{"compound": "α-cristobalite SiO2(101) with 4.9 single silanols per nm²", "system": "N atom (in C10H29N4Ta; bonded to C and Ta) of reacted Ta(NtBu)(NMe2)3 (turned into C10H29N4Ta (with H2 from the slab, on O)), coverage 0.61 per nm²", "method": "r2SCAN+rVV10", "remark": "other products may be lower", "bond distance R(N–C) [Å]": 1.45, "bond distance R(N–Ta) [Å]": 1.76, "z − z(top heavy atom of the adsorbate-free surface) [Å]": 2.9}